First-principles data

crystal, symmetry, method, remark, magnetic moment [μ_B/atom]
Cu2ZnGaSi2P3S3, "P3_1, no. 144", r2SCAN, -, 0.0
Ba3WO6, P21/c, r²SCAN+U, -, 0.0
Rh4Zn2Ga3, "I4/mmm, no. 139", r2SCAN, -, 0.0
PmPd6H, "R-3, no. 148", r2SCAN, 4f moments left out, 0.0
Rb4Mn3ZrO2F10, "P4/mmm, no. 123", r²SCAN+rVV10, -, 0.0
V2WRe, "P4/mmm, no. 123", r2SCAN, -, 0.0
Ru3Ir, "P6_3/mmc, no. 194", r2SCAN, -, 0.0
CoPtSi, "F-43m, no. 216", r2SCAN, -, 0.0
TlBi3, "Pm-3m, no. 221", r²SCAN+rVV10, -, 0.0
Cu2MnTi2O8, C2, r²SCAN+U, the magnetic order is undecided, 0.0
InSb3S6, "P2_1/m, no. 11", r²SCAN+rVV10, -, 0.0
Hg2Ta3Se6, "P-3m1, no. 164", r²SCAN+rVV10, -, 0.0
LiAg2SbSeS3, "P1, no. 1", r2SCAN, -, 0.0
PbSn3O8, R-3, r²SCAN+rVV10, -, 0.0
InNbCl3, "R-3, no. 148", r²SCAN+rVV10, -, 0.0
Na8CaPd, Cmcm, r2SCAN, -, 0.0
Zn2Ge2Sb3As, "C2, no. 5", r2SCAN, -, 0.0
Sc18C2O6N9H, "Pmmm, no. 47", r2SCAN, -, 0.0
CaTa3O6, "Immm, no. 71", r2SCAN, -, 0.0
W23Si44Bi8As2, "Pmmm, no. 47", r2SCAN, -, 0.0
AgZn2GaSe4, Pc, r2SCAN, -, 0.0
cubic La2O3, "Ia-3, no. 206", HSE06, -, 0.0
SiS2F12, "Pnnm, no. 58", r²SCAN+rVV10, -, 0.0
KTlIn2TeSe3, "P4/mbm, no. 127", r²SCAN+rVV10, -, 0.0